According to a learned potential, on a structure that the potential relaxed and DFT didn't, CuCd₄O₅ [Imm2] has a volume after relaxation with a machine-learning interatomic potential instead of DFT of 12.44 Å³/atom, a MLIP formation energy (MLIP-relaxed structure, no DFT relaxation) of -1.135 eV atom⁻¹ and a machine-learned force field energy above the hull of competing phases (MLFF-optimised geometry, not optimised by DFT) of 64 meV/atom. According to r2SCAN meta-GGA, AgAlZrS4 [Imma] has a net spin moment of 0.00 μ_B/atom. According to r2SCAN meta-GGA, the (311) facet of Li₆MgI₈ [Fm3̄m] (remark: perhaps lowered by a distortion) has a surface energy of 0.19 J/m^2. At the r2SCAN meta-GGA level, the (210) surface of TiNiGe [Pnma] (no spin) shows an E_vac − EF of 4.58 eV. At the r2SCAN+U level, Cu3FeRh4O9 [C2/m] shows an E_f of -0.97 eV atom⁻¹. According to HSE06 hybrid DFT, Li₄OCl₂ [I4/mmm] has a calculated bandgap of 6.69 eV. At the r2SCAN meta-GGA level, the (201̄) facet of germanium nitride [Cm] (remark: may be polar) shows a surface energy of 0.59 J/m^2. At the r2SCAN+U+rVV10 level, MnWO4(SeO3) [P-3] shows a volume of 12.7 Å³/atom. According to the learned potential PET-MAD, at its own relaxed structure and not DFT's, Ti₃Cu₃Sb₄ [R3m] has a MLIP-relaxed volume of 20.06 Å³/atom, an E_f (MLIP energies, MLIP-relaxed geometries) of -0.228 eV atom⁻¹ and a formation energy with respect to competing phases, with relaxations and energies from the same ML interatomic potential of 127 meV/atom. At the r2SCAN+U level, Na₅Co₄O₉ [C2/m] shows an E_f of -1.48 eV atom⁻¹. According to r2SCAN meta-GGA, Sr2AlGeRu2O10 [P2/c] has a volume of 12.7 Å³/atom. According to r2SCAN meta-GGA, Mn₅Co₂Al [P4/mmm] has a net spin moment of 1.70 μ_B/atom.